r²SCAN run on SbPO4 (P21/m), (010) surface, 10.9 Å film finished: valence band maximum below the vacuum level = 7.06 eV